First-principles data

Calculations on the (010) surface of Pb3CdSSe3 (Cm) (8.4 Å film) with HSE06 yield a calculated smallest direct gap of 2.238 eV.